DFT results

| Formula | Space group | System | Functional | Remark | Result |
|---|---|---|---|---|---|
| intermetallic Li2Pd2Al | R-3m, no. 166 | - | r2SCAN+rVV10 | - | shear modulus of elasticity 36 GPa; Young's modulus 95 GPa |
| cesium sodium telluride CsNaTe | P4/nmm, no. 129 | (100) surface | HSE06, as a correction to r2SCAN+rVV10 | - | ionization energy I from DFT-HSE06 4.21 eV; EA (HSE06) 1.11 eV |
| rock-salt LuBi | Fm-3m | - | r²SCAN | - | calculated density 10.69 g cm⁻³; E_hull (compound itself excluded from the hull) -310 meV per atom; atomisation energy per atom 4.22 eV per atom; electronic density of states at the Fermi level N(EF) 0.11 per eV per atom |
| Li16Mn7VTe8O48 | R3, no. 146 | - | r2SCAN+U | - | shear modulus of elasticity 114 GPa; Young's modulus 276 GPa |
| Cs2Ga2Sb2O7 | P-3m1, no. 164 | - | HSE06 | - | theoretical bandgap energy 4.66 eV |
| Rb24Pb7AsF48 | P1, no. 1 | - | r²SCAN | the magnetic order is undecided | net magnetization 0.01 μB per atom |
| cubic In2O3 | - | point defect B_{i} | r²SCAN | may include the filling of a band | binding energy (BE) of one additional B atom -1.01 eV |
| Cu3AsTe4 | I-42m, no. 121 | neutral point defect Vac_{Cu}, copper chemical potential at its upper limit | r²SCAN | - | formation energy E_f 0.40 eV |
| barium manganese vanadium oxide Ba16Mn7VO32 | C2/m, no. 12 | - | r2SCAN+U | - | largest site-resolved magnetic moment 3.16 Bohr magnetons; saturation magnetic polarisation Js 0.00 T; magnetic energy difference ΔE = E_other − EFM (lowest-energy other order) -4 meV per magnetic atom |
| TiNiSi-type NbOsSi | - | (013) surface | r²SCAN | - | surface energy γ 2.62 J/m² |
| CsTeSe3 | P21/c, no. 14 | neutral point defect Vac_{Se} | r2SCAN+rVV10 | - | total magnetic moment change ΔM upon vacancy formation 0.00 Bohr magnetons |
| BiMnO(AsO4) | P-1 | - | HSE06 | - | theoretical minimum direct band gap 3.50 eV; theoretical band gap with SOC 3.27 eV |
| Cd4ZnTe5 | R3m | neutral Cd vacancy, Cd-rich | r2SCAN+rVV10 | - | formation energy E_f 2.53 eV |
| Gd2BiO2 | I4/mmm | (001) surface | r²SCAN | - | surface energy γ 1.03 J/m² |
| lead titanium tin oxide PbTi2SnO6 | Amm2, no. 38 | - | HSE06 | - | theoretical minimum direct band gap 2.48 eV |
| B20 RuSi | - | - | HSE06 | - | hole Fermi surface complexity factor (HSE06) 3.0; minimum effective mass of holes over all directions at the HSE06 level 1.26 m_e; largest principal hole effective mass (HSE06) 1.26 m_e; minimum same-k energy spacing between the topmost valence band and the next near the valence band maximum in HSE06 0.33 eV; assured hole Fermi surface complexity factor (HSE06) 3.0; assured hole density-of-states effective mass (HSE06) 2.61 m_e |